diffusion of the pair of substitutional Mg and a vacancy on Al sites along the (211) twin boundary in θ-CuAl2 by r2SCAN (remark: not checked against measurements) → defect segregation energy, E<sub>seg</sub>, from the CuAl<sub>2</sub> bulk to the boundary (negative for attraction) -0.47 eV